{"formula": "Nb₃CN₂", "sg": "R32, no. 155", "case": "neutral carbon-on-nitrogen antisite defect (C_N), 24-atom cell, from the pure elements", "xc": "PET-OMat-S (machine-learned potential)", "defect formation energy [eV]": 1.98}
{"formula": "Ti₃CN₂", "sg": "P3̄m1, no. 164", "case": "neutral vacancy on the titanium sublattice (V_Ti) (next to 6 N), 24-atom cell, from the pure elements", "xc": "MACE-MPA-0 (machine-learned potential)", "defect formation energy [eV]": 4.40}